Simulation summary

Compound & System & Method & Remark & ⟨d$_{M}$–OH⟩ for surface μ_3-OH [angstrom] & Mean QTAIM charge of surface OH with 3 nearest-neighbour cations [e] & Mean H$_{2}$O–cation bond distance for surface H$_{2}$O with 1 cation neighbour [angstrom] & Average Bader charge of surface H$_{2}$O bonded to 1 cation [e] \\
\hline
freestanding (110)-oriented Hf$_{0.5}$Zr$_{0.5}$O$_{2}$ thin film 8 cation layers thick, cut from the ferroelectric orthorhombic Pca2_1 phase & polar axis c, Hf and Zr in alternate planes, with 3 H2O taken up on each face per 37 Å² cell & r²SCAN+rVV10 & not checked against measurements & 2.27 & -0.69 & 2.24 & -0.02 \\